DFT results

* Mo7WN8 (C2/m): BEEF-vdW (remark: doubtful: it includes the strain energy of another functional's geometry) energy of mixing from MoN and WN in the P63/mmc structure 6.878 meV/atom